Computed values

perovskite RbMnF3 (Pm-3m), -4.5% biaxial strain in the (001) plane by DFT-PBEsol → computed band-gap energy 2.17 eV
hafnium tantalum nitride HfTaN2 (P4/mmm, No. 123) by DFT-PBEsol → ΔEf -1.52 eV per atom
Nb3MoS2Se6 (P3m1, No. 156) by rev-vdW-DF2 → ΔEf -0.89 eV per atom
indium gallium selenide In3GaSe4 (P3m1, No. 156), -1% uniaxial strain along [1-100] by PBE+D3(BJ) → lattice parameter a 3.937 Å, cell parameter along the c axis 16.63 Å, crystallographic density Dx 5.398 g/cm³, mean nearest-neighbour distance 2.610 Å, d_min(Ga–first shell) 2.528 Å, longest Ga–neighbour distance in the first coordination sphere 2.626 Å